Computed values

Within PBE0-D3(BJ) on r²SCAN+rVV10 geometries, the reaction Si-O + H2S → Si-SH + H-O of one molecule with one Si-O bond in amorphous-phase HfSiO₄ (at one 1.61 Å bond picked for a low transition state and for a low product, with the attacked Si bonded to 4 O, and the leaving O to 1 Si and 1 Hf at an angle of 137° to the bond) (remark: a learned potential made the glass; the attacked bond doesn't fully break) is found to have a calculated gap of the cell at Γ (in the product) of 5.59 eV.